one-shot HSE06 on r²SCAN+rVV10 orbitals and geometries predicts that a slab model of the monoclinic HfO2 (111) surface (P21/c, free-standing, 6 cation layers) (unpassivated slab, 1 Si in place of Hf per 49 Å² in-plane cell, dopants in the surface cation plane) (remark: not checked against measurements) has a solution energy (taking up α-cristobalite and giving off monoclinic HfO2) of 0.547 eV per Si. r²SCAN+rVV10 predicts that an unsupported (111) nanosheet comprising 6 cationic layers of orthorhombic Pca21-ZrO2 (polar axis c, with 1 × (OH⁻ added on the positive face and H⁺ added on the negative face), doped with 1 Si for Zr per 46 Å² cell, dopants in the middle layers) (remark: not checked against measurements) has a solution energy (taking up α-cristobalite and giving off monoclinic ZrO2) of 2.106 eV per Si.